Computed values

compound, symmetry, system, theory, elastic constant C44 [GPa], Poisson's ratio (Hill average), longitudinal speed of sound in a polycrystal [km/s], transverse speed of sound in a polycrystal [km/s], elastic Debye temperature [K]
InAlO3, #194, cell parameters taken from InGaO3, PET-MAD-S 1.6 (machine-learned potential), 114.1, 0.261, 7.184, 4.086, 599.3